Calculated properties

HSE06 hybrid DFT gives a Cl_{O}-Hf_{Al} pair in α-aluminum oxide (charge +1, spin 1/2, about C1 symmetry, nucleus: Al with 5 O at 1.77 to 2.04 Å and 1 Cl at 2.13 Å, 4.06 Å from the atom with the most spin) (remark: the isotropic part lacks core polarization) an isotropic ²⁷Al HFCC of 46.8 MHz and an axial part b of the aluminum-27 hyperfine interaction (A∥ = A_iso + 2b) of 2.36 MHz.
HSE06 hybrid DFT gives a Li_{Al}-Ti_{Al} pair in w-aluminum nitride (charge +1, spin 1, about C1 symmetry, nucleus: Al with 4 N at 1.87 to 1.89 Å, 1.89 Å from the atom with the most spin) (remark: the ground state is unsure; the isotropic part lacks core polarization) an isotropic ²⁷Al HFCC of -14.6 MHz and an axial part b of the aluminum-27 hyperfine interaction (A∥ = A_iso + 2b) of 0.77 MHz.